Simulation summary

amorphous SiO2 with a surface OH density of 4.1 nm⁻², band of the rock of CH3 bonded to Si (the highest in wavenumber of 3 such; 2 modes per cell) at the reacting site after the step O-H* + SiMe3Cl → O-SiMe2Cl* + CH4, A_cell = 1.5 nm² | r2SCAN+rVV10 (remark: such values missed their lab check in r2SCAN+rVV10; one small patch, and a learned potential made the glass; the product may have lower forms) | intensity-weighted band centre (harmonic) 843 cm^-1 | harmonic frequency with H replaced by D 721 cm^-1